Ta₂PtBe₂(201) surface (P4/mbm) / r2SCAN / work function Φ: 4.66 eV
Zr₅AlPb₂(321) surface (I4/mcm) / r2SCAN / work function Φ: 3.82 eV
V5C2 (P-1), (132) surface / r2SCAN / work function Φ: 3.43 eV
Sr₂Cu₂In(013) surface (Immm) / r2SCAN / work function Φ: 3.03 eV
La₃MgBi₅(10-10) surface (P6₃/mcm) / r²SCAN+rVV10 / work function Φ: 3.90 eV
SrIrIn₂(010) surface (Cmcm) / r²SCAN+rVV10 / work function Φ: 2.50 eV
YCu₄Zn₈(110) surface (I4/mmm) / r2SCAN / work function Φ: 4.10 eV
ZnSiBi₂(001) surface (P-4m2) / r²SCAN+rVV10 / work function Φ: 3.94 eV
PdInSn2 (Cmce), (111) surface / r²SCAN+rVV10 / work function Φ: 4.28 eV
MgHfIr₂(210) surface (Fm-3m) / r2SCAN / work function Φ: 3.90 eV
CaPdIn₄(150) surface (Cmcm) / r²SCAN+rVV10 / work function Φ: 3.96 eV
Ta₂Co₆B(211) surface (Fm-3m) / r2SCAN / work function Φ: 4.60 eV